First-principles data

rhombohedral Hf3C2(11-20) surface (space group R-3m), 9.8 Å thick film by DFT (PBEsol) → surface energy per unit area 3.1 J/m^2
SrMgInAl2 (space group Imm2), Ba substituting for Sr, 1 in 9 by PET-OMAD-S (machine-learned potential) → substitution energy 0.0 eV
monoclinic Fe10CoPd (space group C2/m) by DFT (PBEsol) → bulk modulus B 189 GPa
triclinic In6CP2 (space group P-1) by r2SCAN meta-GGA → density of states within about 0.4 eV of the Fermi energy 0.266 states/eV per atom
orthorhombic IrBiS(100) surface (space group Pca21), 6.1 Å thick film by SevenNet-l3i5+D3(BJ) (machine-learned potential) → surface energy per unit area 1.2 J/m^2
orthorhombic TaMn2Cr3 (space group Amm2) by r2SCAN meta-GGA → density of states within about 0.4 eV of the Fermi energy 0.926 states/eV per atom, mixing enthalpy with respect to Cmmm TaCr5 and Cmmm TaMn5 66.99 meV/atom
hexagonal SrPdIn(10-10) surface (space group P-62m), 19.6 Å thick film by DFT-LDA (remark: doubtful) → density of states within about 0.2 eV of the Fermi energy 0.566 states/eV per atom
D022 VAl3 (space group I4/mmm), Al-site Sn (site 2 of 2), 1-in-27 replacement by r2SCAN meta-GGA → substitution energy 1.3 eV
orthorhombic AgInHfS3(110) surface (space group Cmcm), 10.5 Å thick film by MS0 → electron affinity 4.2 eV
triclinic LiZnBO3 (space group P-1), B-site Ge (site 2 of 2), 1-in-8 replacement by PBE0 (remark: doubtful) → calculated max. energy gap near EF 2.862 eV
ordered MgZr0.5Ti0.5, slab cut parallel to the (110) plane, ~8 Å thick, outermost Mg replaced by Zn by DFT (PBEsol) → average distance from each atom to its closest neighbor 2.754 Å, geometric thickness (center to center of the outermost atoms) 6.189 Å, first-neighbor distance from a substitutional site to the film's host atoms 2.703 Å
rhombohedral CdInSbS(11-20) surface (space group R3m), 6.6 Å thick film by r2SCAN+SOC → ionisation energy 5.3 eV
tetragonal La2RhBi4 (space group P-4m2), neutral La self-interstitial, 28-atom supercell by r2SCAN+D3(BJ) → density of states within about 0.4 eV of the Fermi energy 0.539 states/eV per atom
tetragonal Ag2ZnGeTe4 (space group I-42m) by r2SCAN+D3(BJ)-ATM → density of states within about 0.4 eV of the Fermi energy 0.140 states/eV per atom
Hf4NiGe4 (space group C2/m), Zr substituting for Hf (14-fold site), 1 in 12 by DFT (PBEsol) → substitution energy -0.3 eV
TiAgIn (space group C2/m), (100) surface, 21.4 Å film by HSE12 (remark: doubtful: it includes the strain energy of another functional's geometry) → surface energy per unit area 1.1 J/m^2
SiWO5 (space group C2/c), In substituting for Si, 1 in 4 by HSE06 hybrid DFT → calculated max. energy gap near EF 3.398 eV, calculated HOMO-LUMO gap 0.266 eV, net spin magnetic moment per cell 1 Bohr magnetons, max. atomic spin moment ms 0.202 Bohr magnetons
tetragonal H4NI, I-site Te, 1-in-8 replacement by rVV10 (remark: doubtful) → net spin magnetic moment per cell 0.333 Bohr magnetons, max. atomic spin moment ms 0.122 Bohr magnetons
Ga2B5N6As (space group Cm), neutral N vacancy (site 4 of 6), 42-atom cell by DFT (PBEsol) → density of states within about 0.4 eV of the Fermi energy 0.105 states/eV per atom
WMo2VSe8 (space group Pmm2), neutral Mo interstitial, 24-atom cell by HSE06 hybrid DFT (remark: doubtful: the cells may differ in a second way, such as a distortion that only some of them made, so their differences needn't come from the stated change) → density of states within about 0.4 eV of the Fermi energy 0.087 states/eV per atom
orthorhombic YIrGa(001) surface (space group Pnma), 3.8 Å thick film by r2SCAN+SOC → surface energy per unit area 1.3 J/m^2
In3Al2N5 (space group R-3m), neutral N vacancy (site 1 of 3), 70-atom cell, from the pure elements by PBEsol+D3(BJ) (remark: doubtful: it includes the strain energy of another functional's geometry) → formation energy 2.8 eV
A15 Nb3Sn (space group Pm-3n), Nb-site Co, 1-in-24 replacement by SevenNet-0 (machine-learned potential) → substitution energy 0.5 eV
monoclinic NiWO4(010) surface (space group P2/c), 16.9 Å thick film by vdW-DF (remark: not the ground state) → max. atomic spin moment ms 1.574 Bohr magnetons
MgAuSb, (110) film, about 11 Å thick (on the ordered crystal's own axes) by HSE06 hybrid DFT → calculated E_gap 0.0 eV
monoclinic Pd6CuIn5 (space group C2/m), neutral Cu antisite on the In site (site 3 of 3), 24-atom supercell by r2SCAN meta-GGA → average outward movement of the atoms coordinating the defect site -0.022 Å, greatest distance moved by any host atom 0.073 Å
hexagonal Si3C (space group P-6m2), C-site O, 1-in-8 replacement by r2SCAN meta-GGA → substitution energy -1.7 eV
rhombohedral Pt4CuAl7 (space group R3m), neutral Pt monovacancy (site 3 of 4), 48-atom supercell, elemental reference states by DFT (PBEsol) → formation energy 3.3 eV
Zr3CoSi2 (space group Pnma) by DFT (PBEsol) → ΔHf -0.8 eV/atom
NaAlSe2 (space group I4/mcm), (100) surface, 11.3 Å film by HSE06 hybrid DFT → ionisation energy 6.7 eV
PdCuGaO4 (space group Imma), Co substituting for Pd, 1 in 4 by DFT (PBEsol) → net spin magnetic moment per cell 0.995 Bohr magnetons, max. atomic spin moment ms 0.238 Bohr magnetons
rhombohedral Ba4N2HBr (space group R-3m) by r2SCAN+D3(BJ)-ATM → hole effective mass mh* harmonically averaged over directions 1.410 m₀